Simulation summary

Calculations on V3NiH8 (vanadium nickel hydride) (space group #221) (no spin) with DFT-r2SCAN yield a ρ of 5.02 g/cm³, an E_coh of 3.23 eV per atom and a density of states at the Fermi level of 0.463 per eV per atom.

Calculations on chalcopyrite FeAgSe2 (space group #122) with r²SCAN+rVV10 yield a calculated bandgap energy of 0.65 eV. Measurements on FeAgSe2 (I-42d) find a band gap of 0.23 eV (chalcopyrite).

Calculations on TiF3 (titanium fluoride) (space group #80) with r²SCAN+U yield a formation energy per atom of -3.55 eV per atom. As measured, TiF3 (R-3c) has a formation enthalpy of -1435 kJ/mol (298 K).

Calculations on the Mn-Fe-Ir compound Mn6FeIr3 (space group #65) with DFT-r2SCAN yield a formation energy per atom of -0.32 eV per atom.